Simulation summary

Crystal	Space group	Case	Method	Electronic density of states near the Fermi level (within about 0.4 eV) [states/eV per atom]
ZrTi$_{2}$Al$_{5}$	I4/mmm, No. 139	Ge at the Al position (GeAl) (next to 8 Al and 4 Zr), 1 out of 25	r²SCAN+SOC	0.479